First-principles data

- FInO3Te in P2_1/c: r2SCAN+rVV10 (remark: without LO-TO splitting) highest zone-center phonon 720 cm⁻¹
- BaAg2SnSeS3 in P1: r2SCAN+rVV10 (remark: without LO-TO splitting) highest zone-center phonon 349 cm⁻¹
- CuGeInSe4 in I-4: r2SCAN+rVV10 (remark: without LO-TO splitting) highest zone-center phonon 272 cm⁻¹
- CaNiSi2 in Cmcm: DFT (r2SCAN) (remark: without LO-TO splitting) highest zone-center phonon 428 cm⁻¹
- K2Zn(SeO3)2 in R-3m: DFT (r2SCAN) (remark: without LO-TO splitting) highest zone-center phonon 821 cm⁻¹
- FePt2 in I4/mmm: DFT (r2SCAN) (remark: has imaginary modes; without LO-TO splitting) highest zone-center phonon 264 cm⁻¹
- HfMgO6V2 in P1: r2SCAN+U (remark: without LO-TO splitting) highest zone-center phonon 674 cm⁻¹
- CoF8Ni3 in C222: r2SCAN+U (remark: without LO-TO splitting) highest zone-center phonon 491 cm⁻¹